W4MoN5 (space group P-6m2) by DFT-PBE (remark: doubtful) => density of states within about 0.2 eV of the Fermi level 0.560 states/eV per atom